DFT results

[r2SCAN+rVV10 shifted to the HSE06 gap] CsTl2In3Br6 (space group C2/m): refractive index at long wavelengths = 2.34, electronic permittivity = 5.47, refractive index at 589 nm = 2.54, birefringence at long wavelengths = 0.068, birefringence at 589 nm = 0.101, onset of direct absorption at 1 per μm = 2.60 eV
[r2SCAN+U+rVV10 shifted to the HSE06 gap] TlMgTiBr6 (space group Cc): refractive index at long wavelengths = 1.95, electronic permittivity = 3.81, refractive index at 589 nm = 2.03, birefringence at long wavelengths = 0.021, birefringence at 589 nm = 0.029, onset of direct absorption at 1 per μm = 2.71 eV
[r2SCAN+rVV10 shifted to the HSE06 gap] Rb2PtI2Br4 (space group I4/mmm): refractive index at long wavelengths = 2.23, electronic permittivity = 4.98, refractive index at 589 nm = 2.68, birefringence at long wavelengths = 0.206, birefringence at 589 nm = 0.522, onset of direct absorption at 1 per μm = 2.13 eV
[r2SCAN shifted to the HSE06 gap] LaAgZnF6 (space group P4_2nm): refractive index at long wavelengths = 1.53, electronic permittivity = 2.35, refractive index at 589 nm = 1.55, birefringence at long wavelengths = 0.030, birefringence at 589 nm = 0.031, Abbe number = 67
[r2SCAN shifted to the HSE06 gap] K3Ru2O6 (space group R3): refractive index at long wavelengths = 2.46, electronic permittivity = 6.06, birefringence at long wavelengths = 1.273, birefringence at 589 nm = 0.629, onset of direct absorption at 1 per μm = 1.73 eV, calculated onset above band gap = 0.02 eV
[r2SCAN+rVV10 shifted to the HSE06 gap] Sr3AsP (space group C2/c): refractive index at long wavelengths = 2.61, electronic permittivity = 6.81, refractive index at 589 nm = 3.21, birefringence at long wavelengths = 0.054, birefringence at 589 nm = 0.251, onset of direct absorption at 1 per μm = 1.74 eV
[r2SCAN+rVV10 shifted to the HSE06 gap] Cs4RbBr5 (space group Immm): refractive index at long wavelengths = 1.62, electronic permittivity = 2.61, refractive index at 589 nm = 1.64, birefringence at long wavelengths = 0.001, birefringence at 589 nm = 0.001, Abbe number = 38
[r2SCAN+rVV10 shifted to the HSE06 gap] Rb4I3Br (space group Cmmm): refractive index at long wavelengths = 1.68, electronic permittivity = 2.81, refractive index at 589 nm = 1.71, birefringence at long wavelengths = 0.001, birefringence at 589 nm = 0.001, Abbe number = 29
[r2SCAN+U shifted to the HSE06 gap] Ca5MnO6 (space group C2/m): refractive index at long wavelengths = 1.86, electronic permittivity = 3.46, refractive index at 589 nm = 1.89, birefringence at long wavelengths = 0.001, birefringence at 589 nm = 0.001, Abbe number = 40
[r2SCAN+rVV10 shifted to the HSE06 gap] Lu2CdSe4 (space group Fd-3m): refractive index at long wavelengths = 2.53, electronic permittivity = 6.40, refractive index at 589 nm = 2.69, onset of direct absorption at 1 per μm = 1.66 eV, calculated onset above band gap = 0.15 eV, onset of direct absorption at 10 per μm = 3.54 eV
[r2SCAN shifted to the HSE06 gap] CsCN5 (space group P2_1/c): refractive index at long wavelengths = 1.79, electronic permittivity = 3.19, refractive index at 589 nm = 1.86, birefringence at long wavelengths = 0.142, birefringence at 589 nm = 0.207, Abbe number = 13
[r2SCAN+rVV10 shifted to the HSE06 gap] RbKSn2As2 (space group P3m1): refractive index at long wavelengths = 3.04, electronic permittivity = 9.22, refractive index at 589 nm = 3.69, birefringence at long wavelengths = 0.350, birefringence at 589 nm = 1.116, onset of direct absorption at 1 per μm = 1.13 eV